{"formula": "rhombohedral ordered Ge2.5Si0.5N4", "sg": "No. 166", "xc": "PET-OMat-S (machine-learned potential)", "lowest ω_opt(Γ) (< 0 if imaginary) [cm^-1]": 147.7}
{"formula": "monoclinic SnGeS2Se2", "sg": "No. 10", "xc": "PBE+D3(BJ)", "lowest ω_opt(Γ) (< 0 if imaginary) [cm^-1]": 69.96}
{"formula": "orthorhombic Al3Zn5", "sg": "No. 22", "xc": "PET-OMat-S (machine-learned potential)", "lowest ω_opt(Γ) (< 0 if imaginary) [cm^-1]": 71.57}
{"formula": "orthorhombic GaIn2NAs2", "sg": "No. 44", "xc": "DFT-LDA", "lowest ω_opt(Γ) (< 0 if imaginary) [cm^-1]": 45.84}
{"formula": "rhombohedral ordered Sn0.25Si0.75", "sg": "No. 160", "case": "constrained to the GeSi3 lattice", "xc": "GGA-PBE", "lowest ω_opt(Γ) (< 0 if imaginary) [cm^-1]": 49.06}
{"formula": "hcp Al", "sg": "P63/mmc", "xc": "EAM (force field)", "lowest ω_opt(Γ) (< 0 if imaginary) [cm^-1]": 101.9}
{"formula": "trigonal AlIn3PAs3", "sg": "No. 156", "xc": "r²SCAN", "lowest ω_opt(Γ) (< 0 if imaginary) [cm^-1]": 38.32}
{"formula": "SnCdSTe", "sg": "R3m", "case": "on the lattice of PbCdSTe", "xc": "GGA-PBE", "lowest ω_opt(Γ) (< 0 if imaginary) [cm^-1]": 50.89}
{"formula": "hexagonal ordered W0.5Mo0.5S2", "sg": "No. 187", "case": "P = 1.5 GPa", "xc": "SevenNet-0+D3(BJ) (machine-learned potential)", "lowest ω_opt(Γ) (< 0 if imaginary) [cm^-1]": 32.12}
{"formula": "orthorhombic SiC", "sg": "No. 58", "xc": "SevenNet-l3i5 (machine-learned potential)", "lowest ω_opt(Γ) (< 0 if imaginary) [cm^-1]": 215.5}
{"formula": "monoclinic GaInSb2N4", "sg": "No. 6", "xc": "MACE-MPA-0 (machine-learned potential)", "lowest ω_opt(Γ) (< 0 if imaginary) [cm^-1]": 41.08}
{"formula": "tetragonal Al2Ru", "sg": "No. 139", "xc": "GGA-PBEsol", "lowest ω_opt(Γ) (< 0 if imaginary) [cm^-1]": 252.2}